DFT results

* Fe₄Ga₂O₉ [#12]: r2SCAN+U average volume per atom 11.0 Å3/atom